| formula | space group | functional | result |
|---|---|---|---|
| monoclinic LiNiF₄ | C2/m | r2SCAN+U | nearest neighbours (Ni–F) 1.78 Å; nearest neighbours (Li–F) 1.97 Å |
| tetragonal Sc₃NiRh₂ | P4/mmm | r²SCAN | nearest neighbours (Sc–Ni) 2.74 Å; nearest neighbours (Sc–Rh) 2.77 Å |
| monoclinic AcCCl | C2/m | r2SCAN+rVV10 | nearest neighbours (C–C) 1.33 Å; nearest neighbours (Ac–C) 2.60 Å; nearest neighbours (Ac–Cl) 2.99 Å |
| hexagonal Ba₅Cr₃O₁₂F | P6₃ | r2SCAN+U | nearest neighbours (Cr–O) 1.69 Å; nearest neighbours (Ba–F) 2.59 Å; nearest neighbours (Ba–O) 2.66 Å |
| hexagonal NbTe₂ (niobium ditelluride) | P6₃/mmc | r2SCAN+rVV10 | nearest neighbours (Nb–Te) 2.81 Å |
| monoclinic Ti₄In₅Al₂ | P2/m | r²SCAN | nearest neighbours (Al–Al) 2.58 Å; nearest neighbours (Ti–Al) 2.74 Å; nearest neighbours (In–Al) 2.80 Å; nearest neighbours (Ti–In) 2.95 Å |
| monoclinic Ba₈Pd₃Pt₂ | C2/m | r²SCAN | nearest neighbours (Ba–Pt) 3.10 Å; nearest neighbours (Ba–Pd) 3.13 Å |
| tetragonal YPd₁₄In | P4/mmm | r²SCAN | nearest neighbours (Pd–Pd) 2.77 Å; nearest neighbours (Pd–In) 2.82 Å; nearest neighbours (Y–Pd) 2.82 Å |
| rhombohedral Fe₃Co₄ | R3̄m | r²SCAN | nearest neighbours (Fe–Co) 2.43 Å |
| Ti8C4ON3 | R-3m | r²SCAN | nearest neighbours (Ti–C) 2.09 Å; nearest neighbours (Ti–N) 2.15 Å; nearest neighbours (Ti–O) 2.20 Å |
| orthorhombic TaCo₅ | Cmmm | r²SCAN | nearest neighbours (Co–Co) 2.42 Å; nearest neighbours (Ta–Co) 2.52 Å |
| LaGaF6 | Fm-3m | r²SCAN | nearest neighbours (Ga–F) 1.89 Å; nearest neighbours (La–F) 2.33 Å |